* Ti10CuGa2Sb5 (space group No. 8), element: Sb: r2SCAN+rVV10 Sb EFG V_zz 7.59 10²¹ V/m², field-gradient asymmetry (V_xx − V_yy)/V_zz at the Sb nucleus 0.86, antimony-121 quadrupolar coupling constant C_Q 99.6 MHz, ¹²¹Sb NQR frequency ν_2 (±3/2 ↔ ±5/2) 27.5 MHz